Calculated properties

the intermetallic Ti$_8$Ta$_6$Al(10-11) surface (space group R-3, #148) (11.8 Å thick film) was studied in HSE06, where its mean density of states in a window of roughly ±0.2 eV centred on E$_F$ equals 0.706 states/eV per atom.
The (010) surface of Sc6Sb3AsSe2 (space group C2/m) (11.8 Å film) was studied in vdW-DF-cx, where its mean density of states in a window of roughly ±0.2 eV centred on E$_F$ equals 0.522 states/eV per atom.
Within sX-LDA, barium palladium copper nitride (Ba$_2$PdCuN) (space group P4/mmm, #123) is found to have a mean density of states in a window of roughly ±0.4 eV centred on E$_F$ of 0.176 states/eV per atom.
Within BEEF-vdW, intermetallic MgY$_2$Ag$_5$ (space group I4/mmm, #139) is found to have a mean density of states in a window of roughly ±0.4 eV centred on E$_F$ of 0.582 states/eV per atom.
Within r2SCAN, Ba substituting for Sr in SrLa2Ag (space group P4mm) (1 in 8) is found to have a mean density of states in a window of roughly ±0.4 eV centred on E$_F$ of 1.168 states/eV per atom.
Within MACE-MPA-0 (machine-learned potential), CoAg (space group P-3m1) is found to have a compression modulus of 123 GPa.
A neutral Ge-site vacancy (site 1 of 6) in Ge$_6$SiC (space group R3m, #160) (simulation box of 32 atoms) was studied in HSE06, where its mean density of states in a window of roughly ±0.4 eV centred on E$_F$ equals 0.159 states/eV per atom.
the intermetallic Ta$_2$Mo$_9$(100) surface (space group P-1, #2) (15.5 Å thick film) was studied in r2SCAN, where its mean nearest-neighbour distance equals 2.671 Å, its height difference between the highest and lowest nuclei in the film equals 14.62 Å and its shortest nearest-neighbor distance equals 2.513 Å.
Within HSE06, a neutral Rh-site vacancy in chromium rhodium selenide (CrRh$_2$Se$_4$) (space group P-1, #2) (28-atom simulation cell, with respect to the elemental phases) (remark: doubtful: it includes the strain energy of another functional's geometry) is found to have a formation enthalpy of 1.33 eV.
intermetallic Yb$_2$PdPt$_5$ (space group I4/mmm, #139) was studied in LDA, where its atomic volume equals 15.5 A^3/atom.
Hg substituting for Tl (9-fold site) in GdTl9Te6 (space group I4/m) (1 in 18) was studied in PBEsol, where its lattice constant a equals 8.731 Å, its c equals 13.04 Å, its mean dopant–neighbour distance over the 9 closest atoms equals 3.417 Å and its atomic volume change ΔΩ/Ω$_0$ equals -1.070 %.
In$_2$AlPSb$_2$ (space group I-4m2, #119) was studied in PBEsol (remark: without LO-TO splitting), where its highest optical phonon frequency at Γ equals 325 cm^-1.